First-principles data

r2SCAN run on potassium tetrasilicate wadeite finished: formation energy per atom = -2.86 eV per atom [observed: K2Si4O9 (phase not stated): formation enthalpy = -1035 kcal/mol (298 K, crystalline, from the elements)]
B3LYP run on Cs2AlH5 (space group P4/mmm) finished: formation energy per atom = -0.33 eV per atom